{"compound": "Fe2TiO5", "space_group": "Cmcm", "method": "r2SCAN+U+rVV10", "ΔEf [eV per atom]": -2.3, "experiment": "formation enthalpy -1753.5 kJ/mol (pseudobrookite, 298 K)"}
{"compound": "Sc2InSe", "space_group": "P63/mmc", "method": "r2SCAN+rVV10", "ΔEf [eV per atom]": -1.2}